{"formula": "(11-20)-oriented CoPd surface", "sg": "P-6m2, No. 187", "case": "slab thickness = 5.3 Å", "xc": "r2SCAN", "average nearest-neighbor distance [Å]": 2.432, "extent of the slab's atomic coordinates along the surface normal [Å]": 4.172, "closest atom–atom distance [Å]": 2.333}
{"formula": "(010)-oriented Sc3Mn2PdGe3 surface", "sg": "Amm2, No. 38", "case": "slab thickness = 22.5 Å", "xc": "PBEsol", "remark": "not the ground state", "average nearest-neighbor distance [Å]": 2.571, "extent of the slab's atomic coordinates along the surface normal [Å]": 21.42, "closest atom–atom distance [Å]": 2.442}
{"formula": "(10-10)-oriented ZrCu2Sn surface", "sg": "P63/mmc, No. 194", "case": "slab thickness = 7.4 Å", "xc": "r2SCAN", "average nearest-neighbor distance [Å]": 2.555, "extent of the slab's atomic coordinates along the surface normal [Å]": 6.144, "closest atom–atom distance [Å]": 2.393}
{"formula": "CaFeNiAs2", "sg": "I-4m2", "case": "(100) surface, 7.9 Å film", "xc": "r2SCAN", "remark": "not the ground state", "average nearest-neighbor distance [Å]": 2.450, "extent of the slab's atomic coordinates along the surface normal [Å]": 6.902, "closest atom–atom distance [Å]": 2.258}
{"formula": "(10-10)-oriented C14 TiCr2 surface", "case": "slab thickness = 4.2 Å", "xc": "r2SCAN", "average nearest-neighbor distance [Å]": 2.350, "extent of the slab's atomic coordinates along the surface normal [Å]": 2.610, "closest atom–atom distance [Å]": 2.109}
{"formula": "HfTiAuCu", "sg": "P4mm", "case": "(110) surface, 9.3 Å film", "xc": "r2SCAN", "average nearest-neighbor distance [Å]": 2.661, "extent of the slab's atomic coordinates along the surface normal [Å]": 7.058, "closest atom–atom distance [Å]": 2.624}
{"formula": "Al2Ge2O7", "sg": "P21/c", "case": "(010) surface, 9.6 Å film", "xc": "r2SCAN", "average nearest-neighbor distance [Å]": 1.757, "extent of the slab's atomic coordinates along the surface normal [Å]": 9.013, "closest atom–atom distance [Å]": 1.730}
{"formula": "RuCo4Al5", "case": "thin film exposing the (101) face, parent-cubic {510} orientation, thickness of about 11 Å, with replacement of the outermost aluminum by copper", "xc": "PBEsol", "average nearest-neighbor distance [Å]": 2.428, "z_max − z_min of the atomic positions [Å]": 10.43, "distance from a substituent to the closest unsubstituted atom of the slab [Å]": 2.435}